First-principles data

We ran DFT-HSE06 on an O vacancy near the interface of Al2O3 on Al0.25Ga0.75N(0001) (0.8 Å into the amorphous Al2O3 from interface 1, the Ga face, (0001), of Al0.25Ga0.75N against Al2O3, at a site bonded to 2 Al + 1 Ga) (remark: one site in one model) and found that its minimum Al–Al distance across the vacancy (q = 0) is 2.71 Å.